r2SCAN gives tetragonal Ga₄ZrY (space group I4̄m2) an electrons per atom (filled shells, Ga 4p) of 2.4 and a band centre from the Fermi level (filled shells, Ga 4p) of -3.23 eV.
r2SCAN gives orthorhombic FeCr₅Ta₆ (space group Immm) a mean Bader basin volume (Ta) of 15.8 Å³, a mean Bader basin volume (Cr) of 13.2 Å³ and a mean Bader basin volume (Fe) of 14.9 Å³.
r2SCAN predicts that hexagonal Cu₂MgBa (space group P6₃/mmc) has an interband ε2 (3 eV) of 6.3 and an interband ε2 (5 eV) of 3.1.
HSE06 gives tetragonal YbClF (space group P4/nmm) a theoretical least direct gap of 3.25 eV, a theoretical band gap with spin-orbit coupling of 2.61 eV and a theoretical least direct gap with spin-orbit coupling of 2.61 eV.
r2SCAN predicts that SrMg12 (space group I4/mmm) has a colour CIELAB (L*) of 94, a colour CIELAB (a*) of 0.00, a colour CIELAB (b*) of 0.00 and a colour CIELAB (C*) of 0.00.
r2SCAN predicts that orthorhombic Ru₄La₃P₄ (space group Immm) has a states at the Fermi level of 0.67 per eV per atom.
r2SCAN gives triclinic Ca₂B₂O₅ (space group P1̄) a quadrupole coupling size (B) of 2.43 MHz and a highest NQR line (B) of 1.34 MHz.
r2SCAN+rVV10 predicts that orthorhombic BaTeS₂ (space group Imm2) has an energy of formation of -1.2 eV/atom.